According to DFT-r2SCAN, Pd$_3$CuGa (Cmcm) has a density of states at the Fermi level of 0.27 per eV per atom.